Compound & Space group & System & Method & Remark & Phonon frequency at 50% cumulative lattice thermal conductivity [THz] & Phonon mean free path Λ corresponding to a normalized cumulative thermal conductivity of 50% [nm] \\
\hline
3C-carborundum & - & carbon-site titanium, 1E20 defects/cm3 of charge +2, Ti shifted off its lattice site (interstitial-like, adjacent vacancy), no phonon scattering by carriers, single-mode RTA, 300 K & PBEsol (partly with r2SCAN force constants) + T-matrix and Boltzmann transport & the same calculation in r2SCAN missed its lab check on dopants that give free carriers; the defect's scattering is probably a little low; may not be converged in the phonon mesh; from a small supercell, whose images affect the defect strongly & 1.8 & 2700 \\
aluminium antimonide (AlSb) & #216 & aluminum-site gallium, 1e20 neutral defects per cm³ at 300 K, in the relaxation time approximation & HSE06 (partly with r2SCAN force constants) + T-matrix and Boltzmann transport & the same calculation in r2SCAN missed its lab check & 1.7 & 270 \\